Task: estimate the HSE06 hybrid DFT result for Pd substituting for Si in beta-silicon nitride (charge -3, spin 1/2, about C1 symmetry, nucleus: Pd with 4 N at 2.01 to 2.26 Å and 1 Si at 2.41 Å, part of the defect and with the most spin) (remark: transition-metal guests' couplings missed their lab check; the orbital term is left out, and may be large).
Answer: principal ¹⁰⁵Pd hyperfine coupling smallest in magnitude -29.9 MHz, intermediate-magnitude principal value of the ¹⁰⁵Pd hyperfine tensor 39.5 MHz, largest-magnitude eigenvalue of the ¹⁰⁵Pd hyperfine tensor A -81.7 MHz and core-polarisation contribution to A_iso(Pd-105) 18.8 MHz